Crystal, Symmetry, Theory, Remark, Enthalpy of mixing ΔH_mix from the I-42d end members CdSiAs2 and CdSiN2 [meV per atom]
CdSiAsN, I212121, DFT (PBEsol), doubtful: the cell and its end members may not have kept one structure, 180.8